Crystal  Space group  Method  Remark  Formation energy from the elements [eV/atom]
AgHf2  Cmmm, no. 65  HSE06  -  0.22
Rh4CoSrP2  Immm, no. 71  r2SCAN  -  -0.68
AlCo3MoTa3  P-6m2, no. 187  PBEsol  -  0.13
CaB2F8  P-3m1, no. 164  r2SCAN+rVV10  -  -3.44
BiSbSe3  Cc, no. 9  MACE-MPA-0 (machine-learned potential)  doubtful: it relaxed to a cell whose proportions differ from the given one's by over 8%  -0.26
Fe3Pt4Al  Pmmm  r2SCAN  -  -0.51
RhNb2Ta3  P4/mmm, no. 123  SevenNet-l3i5 (machine-learned potential)  -  -0.23
PtTaGe  Pnma, no. 62  PET-OMat-S (machine-learned potential)  -  -0.42
VTiS2  P-31m, no. 162  r2SCAN  -  -1.29
Mg4Sn4Te3Se5  Cmm2, no. 35  rev-vdW-DF2  -  -0.66
CaCoNiSn2  I-4m2  HSE06  doubtful: it includes the strain energy of another functional's geometry  -0.30
Fe5Sc  P6/mmm, no. 191  MS-B86bl  doubtful: it includes the strain energy of another functional's geometry  -0.01
Ge2Si  I4/mmm, no. 139  TPSS  doubtful: it includes the strain energy of another functional's geometry  0.37
Al4TlRh5  P4/mmm, no. 123  r2SCAN  -  -0.92
YSc2Se3  P-3m1  r2SCAN  -  -1.87
C4H6N10  P2_1/c, no. 14  r2SCAN+D3(BJ)  -  -0.01